Calculated properties

Within RPBE//rev-vdW-DF2, SiCl₃F* dissociation to SiCl₃* + F* over the hexagonal MoSi₂(10-11) surface with Si termination (remark: not checked against measurements) is found to have a reaction energy for separately adsorbed reactants and products of 0.03 eV.
Within ωB97M-V/SMD//B3LYP-D4 with 12 explicit outer waters, [Hf(OH)₂(H₂O)₆]²⁺ + H₂O₂ = [Hf(HO₂)(OH)(H₂O)₅]²⁺ + 2 H₂O (aqueous) (ligand, in any protonation state: peroxide) (remark: not checked against measurements, and ωB97M-V/SMD's mean absolute error on binding constants is 1.8 log units) is found to have a logarithm of the equilibrium constant (log_10 K) at 25 °C of 4.6 and a ΔG° of reaction at 25 °C of -26.3 kJ/mol.
Within RPBE on rescaled r²SCAN geometries, a free-standing 1.54 nm diameter [2-1-10] nanowire of WC [P-6m2] (52 atoms per repeat, as W26C26) (remark: this method missed its lab check on elements' work functions) is found to have an electron work function of 4.57 eV.
Within B2GP-PLYP-D3(BJ)//ωB97X-D3(BJ), dissociative electron ionisation of an isolated BeS molecule (products: Be, S⁺, 2 e⁻) (remark: not checked against measurements) is found to have a 0 K thermochemical threshold energy of 13.53 eV.
the gas-phase oxidative addition Ru(CO)3 + HI → RuHI(CO)3 was studied in ωB97X-D3(BJ), where its atomic charge of Ru in the first reactant from Hirshfeld population analysis equals 0.20 e, its bond distance d(I–H) (reactant 2, reacting bond) equals 1.61 angstrom, its second-reactant Mayer bond order for the I–H bond that undergoes reaction equals 0.99 and its Hirshfeld charge of the iodine atom in the second reactant equals -0.06 e.
Within HISS, oxygen vacancy near the a-Hf₀.₅Zr₀.₅O₂/a-SiO₂ interface (z = 2.7 Å into a-Hf₀.₅Zr₀.₅O₂ (z = 0 at interface 1), bonding neighbors: 2 Hf, 1 Zr, EF = 0 at the a-Hf₀.₅Zr₀.₅O₂ VBM, O₂ molecules as chemical potential reference) (remark: one site in one model; includes a wider rearrangement of the stack; not converged with the cell's size; a lower structure may be missing; not checked against measurements) is found to have a ΔHf (q = +2) of -3.47 eV.
Within RPBE, [1-210]-tilt (30-34) symmetric grain boundary in hexagonal close-packed rhenium (remark: the same calculation in r2SCAN missed its lab check; may depend on the cell's size) is found to have a grain-boundary energy, γGB of 1.402 J m⁻².
Within r²SCAN+rVV10, RuO4 adsorbed on a full inhibitor layer of methanethiol (bound by MeSH → CH3S* + ½ H2; 6.3 per nm²), less one molecule per cell, on bare Ru(0001) (1.57 nm² cell) (remark: not checked against measurements; the inhibitors move aside, over an unknown barrier) is found to have a molecular adsorption energy, E(surface + molecule) − E(surface) − E(molecule) of -3.51 eV.
A surface O atom (bonded to H and Si, and to Al of the adsorbate; donating an H bond to O; 0.1 Å above the adsorbate-free surface's top heavy atom) beside intact adsorbed AlMe2Cl on (0001) surface of 4H-SiC with every top-layer Si atom terminated by a single OH (1.02 nm⁻² coverage) was studied in HSE06 ΔSCF on r²SCAN+rVV10 geometries (remark: its lab check passed, but had no case like this; an idealized termination), where its O 1s XPS binding energy referred to the vacuum level of the surface before adsorption and calibrated to a single measured peak equals 537.48 eV.
Within ωB97M-V/SMD//B3LYP-D4, Si(OH)₃-OSn(OH)₃(aq) (prior to attack on the bond marked by the dash) is found to have a WBI of the Si–O bond to the leaving group of 0.76, an intrinsic atomic orbital (IAO) charge on the Si center of 1.94 e, a leaving-oxygen IAO charge of -1.03 e, a highest occupied orbital eigenvalue εH of -11.236 eV and a lowest unoccupied molecular orbital (LUMO) energy (state may be diffuse) of -0.272 eV.
Within ωB97M-V/SMD//B3LYP-D4, the H₃O⁺-promoted hydrolysis of the Si–N bond of the Si3N4 model cluster Si(NH₂)F₂-NHSiH₃ in water (3 additional explicit waters, etchant concentration 1 mol/L, associative mechanism, alternative to the lowest-energy path located) (remark: this method missed its lab check; ωB97M-V's Si-N barriers are far below those from measured etch rates) is found to have a largest free energy barrier at 25 °C measured from the reactants or any preceding minimum of 42.8 kJ/mol.
An inhibitor layer of butanal (bound by butanal → C4H7O* + ½ H2) on bare W(110) (1.48 nm² cell) was studied in optB88-vdW//r²SCAN+rVV10 (remark: r2SCAN+rVV10 missed its lab check on layers' densities and losses), where its saturation uptake per unit area, until sites run out or further molecules gain over 2.0 eV less than the first equals 4.7 molecules per nm².
gaseous CH2FCH=CH2 (name: 3-fluoropropene) was studied in B2GP-PLYP-D3(BJ)//ωB97X-D3(BJ), where its IP_vert equals 10.20 eV and its first adiabatic ionization energy equals 9.87 eV.
Within HSE, an oxygen–yttrium divacancy in cubic Y₂O₃ (ground-state structure at each charge state q) (remark: not checked against measurements) is found to have a (-2/-3) thermodynamic transition level above the valence band edge of 5.43 eV, a shift per unit pressure of the (-2/-3) defect level measured from the valence band edge, ET − EV of 24 meV/GPa and a ∂(E_CBM − ε(-2/-3))/∂P of 5 meV/GPa.
Lu-substituted wurtzite Al₀.₆₇Sc₀.₃₃N (16.7% cation-site substitution) (0 GPa, Al₂₄Sc₁₆Lu₈N₄₈ quasirandom supercell, single configuration, one polar domain) was studied in r²SCAN (remark: not checked against measurements), where its e33 equals 2.99 C m⁻², its e31 equals -0.80 C m⁻², its e15 equals -0.18 C m⁻² and its effective piezoelectric stress coefficient e31,f of a clamped film equals -3.29 C m⁻².
Within RPBE on rescaled r²SCAN geometries, O bound to the Au vacancy in AuAl₂ [#225] (O neighboring 3 Al, incl. Au vacancy formation, μ_O from O₂(g), μ_Au from pure Au) (remark: not checked against measurements) is found to have a dissolution energy neglecting zero-point vibrations of -0.48 eV and a solution energy with zero-point vibrational energy (ZPVE) evaluated at the r2SCAN level of -0.45 eV.
Within DD-RSH-CAM, a substitutional W impurity at the Hf site in ordered Hf₀.₅Zr₀.₅O₂ [#4] (atomically ordered alloy) is found to have a 300 K emission peak width (FWHM) for capture of a VBM hole by the +1 charge state of 0.71 eV.
Within rev-vdW-DF2 with HSE06 band edges, interstitial Cu in zinc-blende InP [F-43m] (with the pure elements as reservoirs) (remark: a lower state may be missing; not checked against measurements) is found to have a formation energy with the Fermi level at midgap of 1.06 eV and a most stable charge state with the Fermi level at midgap of 1 e.
Al(CH3CH(CH2)CH3)2(CH3O) adsorbed on Al-terminated Al3Ta(110) was studied in rev-vdW-DF2 (remark: this method missed its lab check on binding energies; a bond is so stretched that an adsorbate may be little more than its pieces; some starts fell apart, so it may be short-lived), where its harmonic Gibbs free energy of adsorption at 10 Pa and 200 °C equals -0.85 eV, its harmonic Gibbs free energy of adsorption at 10 Pa and 300 °C equals -0.54 eV and its harmonic Gibbs free energy of adsorption at 10 Pa and 400 °C equals -0.24 eV.
OH adsorbed on GaN(0001), with NH2 on three in four of the top Ga atoms and NH3 on the rest (coverage 0.95 per nm², intact) was studied in HSE06-D3//r²SCAN+rVV10 (remark: not checked against measurements; the slab has an unscreened polarization field; at best metastable, as a reacted form is lower in r2SCAN+rVV10), where its adsorption energy, defined as E(adsorbate/surface) − E(surface) − E(free adsorbate) equals -0.41 eV.
C at an interstitial site in Ge (at the measured lattice, charge +1, C2v symmetry, local vibrational mode: the highest of 2, mainly a stretch of Ge-C) was studied in r²SCAN, where its harm. freq. equals 753 1/cm, its harmonic vibrational frequency (64-site supercell, single k-point) equals 740 1/cm and its harmonic frequency with ¹³C substituted for ¹²C at the defect C atom equals 727 1/cm.
Within transition-state theory with Eckart tunneling on ωB97M-V//ωB97X-D3(BJ), the homogeneous gas reaction in which SiF₄ and SiH₃N(CH₃)₂ swap ligands to yield SiF₃N(CH₃)₂ and SiH₃F (remark: not checked against measurements) is found to have a log10 of the high-pressure-limit rate constant (cm³ molecule⁻¹ s⁻¹) at 100 °C of -20.4, a log10 of the high-pressure-limit rate constant (cm³ molecule⁻¹ s⁻¹) at 200 °C of -19.3, a log10 of the high-pressure-limit rate constant (cm³ molecule⁻¹ s⁻¹) at 300 °C of -18.6 and a log10 of the high-pressure-limit rate constant (cm³ molecule⁻¹ s⁻¹) at 400 °C of -18.0.
Nb substituting for Hf at the 180° domain wall on (010) in ferroelectric orthorhombic (Pca2_1) HfO₂ (tetragonal order parameter of equal sign on both sides, polar layers in registry, charge q = +1, defect at (0, 0, 0) referred to the nonpolar parent cell, 53 Å² of wall per defect, wall moves by O shifting within its tetrahedral cation cage) was studied in HSE06 on r²SCAN+rVV10 geometries (remark: not checked against measurements; uncorrected for its images' field, which can attract the wall), where its Eb (wall step through the defect, easier direction) equals 0.329 eV, its migration barrier for the domain-wall step through the defect, harder direction equals 0.384 eV, its overall energy barrier for the domain wall to pass the defect, easier direction equals 0.507 eV and its overall energy barrier for the domain wall to pass the defect, harder direction equals 0.508 eV.
Within GGA-PBEsol, W migration by the vacancy mechanism in Pt [Fm-3m] (path: the lowest for long-range travel, on Pt's site, paired with a vacancy of Pt) (remark: a rival form or path lies close; this method missed its lab check) is found to have a migration energy Em at ΔV/V0 = -1.5% (hydrostatic) of 3.110 eV, a migration energy Em at ΔV/V0 = +1.5% (hydrostatic) of 2.922 eV, a minimum hopping barrier among orientations at ε_biaxial = -2% in the (111) plane of 2.946 eV, a migration energy at -1% strain under uniaxial stress along [100], most favorable orientation of 2.970 eV and a migration energy at +1% strain under uniaxial stress along [100], most favorable orientation of 2.893 eV.
A Ga atom (bonded to 5 O; to 4 O without the defect; 3.61 Å from the defect) at interstitial H (charge -1; as H on metal; nearest metals In at 1.9 Å, In at 2.3 Å, In at 2.7 Å, In at 3.2 Å and Ga at 3.4 Å) in amorphous In-Ga oxide (In:Ga = 1:1) was studied in HSE06 on r²SCAN geometries (remark: such values missed their lab check; a learned potential made the glass; usually not the lowest form at this charge), where its C_Q(⁷¹Ga) equals 23.5 MHz.
Within detailed balance with unit sticking on r²SCAN+rVV10//rev-vdW-DF2, iPr-dad adsorbed on Co/Si-terminated CoSi(100) (iPr-dad: 1,4-diisopropyl-1,4-diazabutadiene) (remark: the same calculation in rev-vdW-DF2 missed its lab check on binding energies; the energy of spin polarization is rev-vdW-DF2's; the slab's lower magnetic state isn't used) is found to have a log10 k_des (s⁻¹) at 200 °C of -13.2, a log10 k_des (s⁻¹) at 300 °C of -7.4 and a log10 k_des (s⁻¹) at 400 °C of -3.4.
Within r²SCAN+rVV10, Ti at an interstitial site in InAs is found to have a QTAIM charge of the Ti atom with the defect in the +3 charge state of 1.39 e and a QTAIM charge of the Ti atom with the defect in the +2 charge state of 1.25 e.
the gas-phase dissociation SiH3(NHMe)⁺ → SiH2(NHMe) + H⁺ was studied in ωB97M-V//ωB97X-D3(BJ) (remark: not checked against measurements), where its ΔE_diss(0 K) equals 8.66 eV.
Within transition-state theory on r²SCAN+rVV10, the reaction Sb (second layer) + Si (top layer) → Sb (top layer) + Si (second layer) (direct exchange between the top two layers; the two bonded atoms swap places directly, with no adatom or vacancy to help) on biaxially strained (−1.5%) clean Si(001)-(2×1) (2.29 nm² simulation cell) (remark: not checked against measurements) is found to have a lg(k/s⁻¹) at 400 °C of 8.4, a lg(k/s⁻¹) at 600 °C of 9.6, a lg(k/s⁻¹) at 800 °C of 10.3 and a lg(k/s⁻¹) at 1000 °C of 10.7.
Within HSE06 on r²SCAN geometries, a Zn atom (bonded to 4 O and 1 H; to 5 O without the defect; 1.76 Å from the defect) at interstitial H (charge -1; as H on metal; nearest metals Zn at 1.6 Å, Zn at 1.8 Å, Ga at 2.8 Å, Ga at 3.0 Å and In at 3.1 Å) in a-InGaZnO₄ cooled at a rate of 3 × 10¹² K/s (remark: such values missed their lab check; a learned potential made the glass; usually not the lowest form at this charge) is found to have a ⁶⁷Zn NMR quadrupolar coupling parameter C_Q of 20.8 MHz.
the aqueous cleavage of the Si-F bond of Si(OH)3-F by OH⁻ (3 further explicit waters, etchant at 1 mol/L, associative path) was studied in LC-ωPBE-D3(BJ)/SMD//B3LYP-D4 (remark: this method missed its lab check), where its ΔGRC relative to isolated reactants (T = 25 °C) equals -19.5 kJ/mol, its G(TS1) − ΣG(isolated reactants) at 25 °C (Si–O bond formation and 2 H transfers) equals 28.3 kJ/mol, its Gibbs energy of the addition intermediate at 25 °C measured from the isolated reactants equals -15.9 kJ/mol, its Gibbs free energy change ΔG on going from the separated reactants to the second TS (Si–F scission) at 25 °C equals -6.6 kJ/mol and its product-complex free energy at 25 °C, referenced to the free reactants equals -39.5 kJ/mol.
the gas-phase ligand exchange CuCl + Al(C2H5)3 → Cu(C2H5) + Al(C2H5)2Cl was studied in ωB97M-V//ωB97X-D3(BJ) (remark: not checked against measurements), where its H(TS) − ΣH(isolated starting reactants) at 298 K for step 2 of 2 on the singlet path equals -129.7 kJ/mol.